trigonal MgBe₂₅Te₂₆ (P3, #143) was studied in r2SCAN, where its bulk modulus equals 58 GPa.